La3Y (P-6m2) by r2SCAN -> field gradient Vzz (Y) 2.53 ×10²¹ V/m², field gradient's asymmetry (Y) 0.12
Ti3IrAl2N (Fd-3m) by r2SCAN -> field gradient Vzz (Ir) 7.53 ×10²¹ V/m², field gradient's asymmetry (Ir) 0.00
Rh2AuAl (P4/mmm) by r2SCAN -> field gradient Vzz (Au) 1.09 ×10²¹ V/m², field gradient's asymmetry (Au) 0.00, quadrupole coupling size (Au) 14.4 MHz, highest NQR line (Au) 7.21 MHz
Mn2PtAl (I-4m2) by r2SCAN -> field gradient Vzz (Pt) 6.11 ×10²¹ V/m², field gradient's asymmetry (Pt) 0.64
BaIrIn3 (I4mm) by r2SCAN -> field gradient Vzz (Ir) 2.76 ×10²¹ V/m², field gradient's asymmetry (Ir) 0.00
PtZn6Ga12 (R-3) by r2SCAN -> field gradient Vzz (Pt) 20.1 ×10²¹ V/m², field gradient's asymmetry (Pt) 0.00
RbAuBr2 (R-3m) by r2SCAN+rVV10 -> field gradient Vzz (Au) -37.2 ×10²¹ V/m², field gradient's asymmetry (Au) 0.00
NiIr3 (R-3m) by r2SCAN -> field gradient Vzz (Ni) 0.56 ×10²¹ V/m², quadrupole coupling size (Ni) 2.17 MHz, highest NQR line (Ni) 1.09 MHz
IrGaAl4 (I41/amd) by r2SCAN -> field gradient Vzz (Ir) 0.40 ×10²¹ V/m², field gradient's asymmetry (Ir) 0.00, quadrupole coupling size (Ir) 7.81 MHz, highest NQR line (Ir) 3.90 MHz
Ce4N2S3 (C2/m) by r2SCAN -> field gradient Vzz (N) -1.46 ×10²¹ V/m², field gradient's asymmetry (N) 0.31, quadrupole coupling size (N) 0.724 MHz, highest NQR line (N) 0.599 MHz
AuGaSn2 (R3m) by r2SCAN -> field gradient Vzz (Au) 1.29 ×10²¹ V/m², field gradient's asymmetry (Au) 0.00, quadrupole coupling size (Au) 17.0 MHz, highest NQR line (Au) 8.51 MHz
Cs3AuSn4 (Pmmn) by r2SCAN -> field gradient Vzz (Au) -41.0 ×10²¹ V/m², field gradient's asymmetry (Au) 0.12, quadrupole coupling size (Au) 542 MHz, highest NQR line (Au) 272 MHz
Cs2OsCl4F2 (I4/mmm) by r2SCAN+rVV10 -> field gradient Vzz (Os) 26.6 ×10²¹ V/m², field gradient's asymmetry (Os) 0.00
Sc3AuN (C2/c) by r2SCAN -> field gradient Vzz (Au) -11.3 ×10²¹ V/m², field gradient's asymmetry (Au) 0.02, quadrupole coupling size (Au) 149 MHz, highest NQR line (Au) 74.7 MHz
Fe3Rh4Ir2 (C2/m) by r2SCAN -> field gradient Vzz (Ir) 2.40 ×10²¹ V/m², field gradient's asymmetry (Ir) 0.38, quadrupole coupling size (Ir) 47.3 MHz, highest NQR line (Ir) 24.2 MHz
ThAu2 (P6/mmm) by r2SCAN -> field gradient Vzz (Au) 43.1 ×10²¹ V/m², field gradient's asymmetry (Au) 0.00
W2RhPt (Cmmm) by r2SCAN -> field gradient Vzz (W) 5.24 ×10²¹ V/m², field gradient's asymmetry (W) 0.08, field gradient Vzz (Pt) -14.4 ×10²¹ V/m², field gradient's asymmetry (Pt) 0.77
Y2PdAu (P4/mmm) by r2SCAN -> field gradient Vzz (Au) -1.02 ×10²¹ V/m², field gradient's asymmetry (Au) 0.00, quadrupole coupling size (Au) 13.5 MHz, highest NQR line (Au) 6.76 MHz
WRh2Pt (Amm2) by r2SCAN -> field gradient Vzz (Pt) -4.65 ×10²¹ V/m², field gradient's asymmetry (Pt) 0.62
PtRh2Te6 (P-31m) by r2SCAN+rVV10 -> field gradient Vzz (Pt) 6.56 ×10²¹ V/m², field gradient's asymmetry (Pt) 0.00
Ca8PtAg2 (C2/m) by r2SCAN -> field gradient Vzz (Pt) -3.03 ×10²¹ V/m², field gradient's asymmetry (Pt) 0.74, field gradient's asymmetry (Ag) 0.13
In2IrO6 (Pnnm) by r2SCAN -> field gradient Vzz (Ir) -22.1 ×10²¹ V/m², field gradient's asymmetry (Ir) 0.08
Ca3Ir2In3 (Pnma) by r2SCAN -> field gradient Vzz (Ir) 11.8 ×10²¹ V/m², field gradient's asymmetry (Ir) 0.98, quadrupole coupling size (Ir) 234 MHz, highest NQR line (Ir) 134 MHz
Ni4Pt3 (R3) by r2SCAN -> field gradient Vzz (Pt) 3.90 ×10²¹ V/m², field gradient's asymmetry (Pt) 0.47
LaSc2NiIr2Sn3 (Amm2) by r2SCAN -> field gradient Vzz (Ir) 39.5 ×10²¹ V/m², field gradient's asymmetry (Ir) 0.02, quadrupole coupling size (Ir) 779 MHz, highest NQR line (Ir) 389 MHz
Ir2PdGa3 (P4/mmm) by r2SCAN -> field gradient Vzz (Ir) 12.9 ×10²¹ V/m², field gradient's asymmetry (Ir) 0.00, quadrupole coupling size (Ir) 255 MHz, highest NQR line (Ir) 128 MHz
SrMgAuGa2 (Imm2) by r2SCAN -> field gradient Vzz (Au) 17.6 ×10²¹ V/m², field gradient's asymmetry (Au) 0.35, quadrupole coupling size (Au) 233 MHz, highest NQR line (Au) 119 MHz
SrPdAuGa2 (P4/nmm) by r2SCAN -> field gradient Vzz (Au) -2.60 ×10²¹ V/m², field gradient's asymmetry (Au) 0.00, quadrupole coupling size (Au) 34.4 MHz, highest NQR line (Au) 17.2 MHz
Y2Co2IrB6 (Cmmm) by r2SCAN -> field gradient Vzz (Ir) -27.9 ×10²¹ V/m², field gradient's asymmetry (Ir) 0.61, quadrupole coupling size (Ir) 551 MHz, highest NQR line (Ir) 292 MHz
Rh2PtZn3 (P-3m1) by r2SCAN -> field gradient Vzz (Pt) 0.69 ×10²¹ V/m², field gradient's asymmetry (Pt) 0.00
Ba4IrGa3 (Pmm2) by r2SCAN -> field gradient Vzz (Ir) 17.3 ×10²¹ V/m², field gradient's asymmetry (Ir) 0.83, quadrupole coupling size (Ir) 340 MHz, highest NQR line (Ir) 189 MHz
Fr2Au2Tl (C2/c) by r2SCAN -> field gradient Vzz (Au) 16.0 ×10²¹ V/m², field gradient's asymmetry (Au) 0.48, quadrupole coupling size (Au) 211 MHz, highest NQR line (Au) 110 MHz